Computed values

r2SCAN+rVV10 predicts that the band of the bend of OH bonded to Si (mixed with the Si-O stretch of OH bonded to Si; motion of the slab's own bonds; one mode per cell) at the reacting site before the step O-SiMe3* + SiH(NMe2)3 → O-SiH(NMe2)2* + SiMe3(NMe2) (earlier: SiMe3(NMe2) binds at O-H and loses NMe2 as HNMe2) on hydroxylated α-cristobalite SiO2(101) (single silanols, 4.9 OH/nm²) (in-plane cell area of 1.6 nm²) (remark: not checked against measurements) has a surface-normal component of the infrared intensity per cell of 1.2 km/mol.